Simulation summary

* ZrCr₃N₄ in Cmmm, orthorhombic: PBEsol (remark: not the ground state) net magnetization 1.0 μB per atom